{"compound": "Magnéli phase O₁₃V₇", "system": "(103) surface, outermost layer half a plane of O, subsurface half a plane of O and O", "method": "DFT-r2SCAN", "surface formation energy [J m⁻²]": 0.77}
{"compound": "cubic zinc monoselenide", "space_group": "No. 225", "system": "(110) surface, outermost layer ZnSe, subsurface ZnSe", "method": "DFT-r2SCAN", "surface formation energy [J m⁻²]": 0.50, "lab value": "ZnSe (F-43m): surface energy = 0.6 J/m² ((110) face, fracture energy, fracture experiments)"}